DFT results

[HSE06@PBE] CdZnCl4 in I-4: theoretical bandgap = 5.0 eV
[DFT-PBE] CuAu-ordered InGaSb2, sheared by +5.4% between the [110] and [001] axes: theoretical bandgap = 0.0 eV; vs experiment: unstrained Ga0.5In0.5Sb (alloy, F-43m): band gap 0.43 eV
[DFT-PBE] Ga3AlAs4 in P3m1, pressure: 3 GPa: theoretical bandgap = 0.7 eV; vs experiment: Ga0.75Al0.25As (alloy, F-43m): band gap 1.81 eV (film, 300 K, direct, reflectivity)
[DFT-HSE06] cubic SrTiO3, -3% strain along the [001] axis, no transverse cell relaxation: theoretical bandgap = 3.3 eV; vs experiment: unstrained SrTiO3 (Pm-3m): band gap 3.2 eV (bulk)
[DFT (LDA)] Sc4InN5 in R-3m, +2% biaxial strain in the (0001) plane: theoretical bandgap = 0.4 eV
[HSE06+D3(BJ)] In3Al2GaSb3As3 in Cm: theoretical bandgap = 0.0 eV
[HSE06@PBE] Cs2N2O3S3 in Pm: theoretical bandgap = 2.2 eV
[DFT-HSE06] ScInAl2N4 in I-4, uniaxially strained by +2.4% along [001]: theoretical bandgap = 3.7 eV